r²SCAN+D4 predicts that TiOBr (#59) has a G-modulus of 24 GPa and a Young's modulus of elasticity of 59 GPa. r²SCAN+rVV10 predicts that BiSr3N (#221) has a G-modulus of 42 GPa and a Young's modulus of elasticity of 97 GPa. r2SCAN predicts that SrSc2O4 (Pnma) has a G-modulus of 90 GPa and a Young's modulus of elasticity of 227 GPa. r2SCAN predicts that Ti4GeSi7 (#24) has a G-modulus of 119 GPa and a Young's modulus of elasticity of 281 GPa.